First-principles data

We ran r2SCAN+U on Li₃NiFe₄O₈ (C2/m) and found that its average volume per atom is 9.2 A^3/atom.
We ran r²SCAN on WRu₃ (P6̄m2) and found that its average volume per atom is 14.1 A^3/atom.
We ran r2SCAN+rVV10 on B33 ZrAl and found that its average volume per atom is 19.5 A^3/atom.
When CuAl2AsSe2 (I-4m2) is calculated with r²SCAN, the average volume per atom is 22.0 A^3/atom.